Calculated properties

## LuGe2 in Cmcm
r2SCAN results
real dielectric function ε$_{1}$(633 nm): -6.2
ε$_{2}$ at 633 nm: 15

## HfRhIrIn in I-4m2
r2SCAN results
real dielectric function ε$_{1}$(633 nm): 9.0
ε$_{2}$ at 633 nm: 20

## Sn$_{3}$Ti$_{5}$ in P6$_{3}$/mcm
r2SCAN results
real dielectric function ε$_{1}$(633 nm): -1.9
ε$_{2}$ at 633 nm: 18

## Sn$_{4}$Pt$_{3}$NiBa$_{2}$ in P-4m2
r2SCAN results
real dielectric function ε$_{1}$(633 nm): -7.9
ε$_{2}$ at 633 nm: 13

## W2RhIr2B5 in Imm2
r2SCAN results
real dielectric function ε$_{1}$(633 nm): 2.8
ε$_{2}$ at 633 nm: 22

## GaAu$_{6}$Sb$_{2}$ in C2/m
r2SCAN results
real dielectric function ε$_{1}$(633 nm): -18
ε$_{2}$ at 633 nm: 25

## SrCa2YSe4 in P2/m
r2SCAN+rVV10 results
real dielectric function ε$_{1}$(633 nm): 2.7
ε$_{2}$ at 633 nm: 0.79

## Al$_{3}$Zn$_{3}$CuPd$_{2}$ in P-62m
r2SCAN results
real dielectric function ε$_{1}$(633 nm): -12
ε$_{2}$ at 633 nm: 24